First-principles data

## Nb₂OSe₃ (space group P3m1, #156)
r²SCAN+D3(BJ) results
lowest zone-center optical phonon frequency (negative if imaginary): -586.5 cm⁻¹

## Zr₂CAs (space group P6₃/mmc, #194), same cell size and shape as Ti₂CAs
BEEF-vdW results
D(E) averaged from about 0.2 eV below to about 0.2 eV above E_F: 0.508 states/eV per atom

## CuZnIn2 (space group P63/mmc)
PET-OMAD-S (machine-learned potential) results
remark: without LO-TO splitting
highest phonon wavenumber at q = 0 (without LO–TO splitting): 201 cm⁻¹

## Sc₃RuAg₂ (space group P4/mmm, #123)
rev-vdW-DF2 results
D(E) averaged from about 0.2 eV below to about 0.2 eV above E_F: 0.699 states/eV per atom